Simulation summary

According to LAK on r2SCAN geometries, a Zn atom (bonded to 4 O; 3.35 Å from the defect) at an O vacancy (charge +2; the missing O was bonded to 3 In; nearest metals In at 2.3 Å, In at 2.5 Å, In at 3.0 Å, In at 3.2 Å and In at 3.3 Å) in amorphous mixed oxide of indium, gallium and zinc in the atomic proportions 5:1:6 (remark: such values missed their lab check; a learned potential made the glass; includes a lasting rearrangement of the glass) has a ⁶⁷Zn quadrupolar coupling constant C_Q of 20.3 MHz.
According to a mean-field microkinetic model on rev-vdW-DF2 (worse than guessing on published processes), thermal CoSi2 ALD on Si-terminated CoSi2(111) with CoCl2(tmeda) as the cobalt precursor and SiH2Cl2 as the subsequent co-reactant (doses: 10 Pa for 2 s then 100 Pa for 10 s, with 5 s purges, tmeda: tetramethylethylenediamine) (remark: this model missed its lab check; growth from the precursor alone may be false; the precursor already loosens a ligand as it lands; the model has no sink for the precursor's carbon, so any that stays limits growth; some by-products' volatility is assumed; saturation is unsure, as dense layers rebuild the surface; self-limited growth, off the film's composition) has a net growth per cycle (GPC) of Co at 300 °C of 3.6 atoms/nm² and a net growth per cycle (GPC) of Si at 300 °C of 3.7 atoms/nm².
According to HISS, interstitial F in amorphous In-Ga oxide (In:Ga = 1:2) (at a site where it rests at charge -1 as a fluoride ion, with F bonded to Ga at 2.01 Å, Ga at 2.05 Å, Fermi level at the conduction band minimum, against ½F2) (remark: a learned potential made the glass; not checked against measurements; one site in one model) has a formation energy at charge -1 of -3.78 eV.
At the PBEsol level, the B step (close-packed, with a triangular microfacet) on the N-ended (111) surface of TiN [Fm-3m] (unreconstructed, one layer high, from the vicinal (331) surface with terraces 6.0 Å wide, second lowest-energy edge termination in PBEsol at midway chemical potentials, whose least coordinated atom is N with 2 neighbours, with 0.33 more N atoms per period than the crystal and its terraces would have, for the N atom with 4 neighbours within 2.53 Å) shows an outward displacement from the bulk position normal to the vicinal surface of -0.17 Å and an average bond length change relative to bulk of -4.2 %.